r2SCAN-D4//ωB97X-D3(BJ) gives gaseous TeO2(OH) (name: hydroxodioxotellurium) (remark: not checked against measurements) an ionisation energy (vertical) of 10.51 eV, an adiabatic ionization energy (AIE) including structural rearrangement of the cation of 9.37 eV, a vertical first electron affinity of 3.47 eV, an EA (adiabatic) of 3.84 eV and a negative-ion vertical detachment energy of 3.83 eV.
r2SCAN-D4//ωB97X-D3(BJ) predicts that gaseous PHEt (name: ethylhydridophosphorus) (remark: not checked against measurements) has an ionisation energy (vertical) of 8.91 eV, an adiabatic ionization energy (AIE) including structural rearrangement of the cation of 7.99 eV, a vertical first electron affinity of 0.73 eV, an EA (adiabatic) of 0.87 eV and a negative-ion vertical detachment energy of 0.87 eV.
ωB97M-V//ωB97X-D3(BJ) gives gaseous c-C3F6O (name: hexafluoropropylene oxide) an ionisation energy (vertical) of 12.69 eV.
B2GP-PLYP-D3(BJ)//ωB97X-D3(BJ) gives gaseous Ni(PH3) (name: (phosphine)nickel) (remark: not checked against measurements; the double hybrid and the other functionals disagree) an ionisation energy (vertical) of 7.37 eV and an EA (adiabatic) of -0.83 eV.
ωB97M-V//ωB97X-D3(BJ) predicts that gaseous LaCl3(C2H4) (name: trichloro(ethylene)lanthanum) (remark: not checked against measurements) has an ionisation energy (vertical) of 10.98 eV, an IE_ad of 9.58 eV, a vertical first electron affinity of 0.82 eV, an EA (adiabatic) of 1.76 eV and a negative-ion vertical detachment energy of 2.67 eV.
B2GP-PLYP-D3(BJ)//ωB97X-D3(BJ) gives gaseous AsH2(NHtBu) (name: (tert-butylamino)arsine) (remark: not checked against measurements) an ionisation energy (vertical) of 8.72 eV.
ωB97M-V//ωB97X-D3(BJ) predicts that gaseous WCl5(NH2) (name: amidopentachlorotungsten) (remark: not checked against measurements) has an ionisation energy (vertical) of 10.49 eV and an IE_ad of 9.47 eV.
PBE0-D3(BJ)//ωB97X-D3(BJ) predicts that gaseous TiF(NH2) (name: amidofluorotitanium) (remark: not checked against measurements) has an ionisation energy (vertical) of 7.21 eV, an IE_ad of 7.01 eV, a vertical first electron affinity of 0.51 eV, an EA (adiabatic) of 0.55 eV and a negative-ion vertical detachment energy of 0.58 eV.
ωB97M-V//ωB97X-D3(BJ) predicts that gaseous GeMeEt (name: ethyl(methyl)germanium) (remark: not checked against measurements) has an ionisation energy (vertical) of 8.10 eV, an IE_ad of 7.69 eV, a vertical first electron affinity of 0.40 eV, an EA (adiabatic) of 0.52 eV and a negative-ion vertical detachment energy of 0.55 eV.
PBE0-D3(BJ)//ωB97X-D3(BJ) gives gaseous GeCl2(OH)2 (name: dichlorodihydroxygermane) (remark: not checked against measurements) an ionisation energy (vertical) of 11.46 eV, an IE_ad of 10.95 eV, an EA (adiabatic) of 1.38 eV and a negative-ion vertical detachment energy of 3.40 eV.
CCSD(T)//ωB97X-D3(BJ) predicts that gaseous BCl2(NEtMe) (name: dichloro(ethylmethylamino)borane) has an ionisation energy (vertical) of 9.57 eV.
r2SCAN-D4//ωB97X-D3(BJ) predicts that gaseous MgH(NMe2) (name: (dimethylamido)hydridomagnesium) (remark: not checked against measurements) has an ionisation energy (vertical) of 7.34 eV, an IE_ad of 7.09 eV, an EA (adiabatic) of 0.46 eV and a negative-ion vertical detachment energy of 0.97 eV.